Computed values

When orthorhombic AlAs3O6 (Cmc2_1) is calculated with r²SCAN+rVV10, the density ρ is 4.02 g cm⁻³, the E_hull (compound itself excluded from the hull) is 220 meV/atom and the E_coh is 4.60 eV per atom.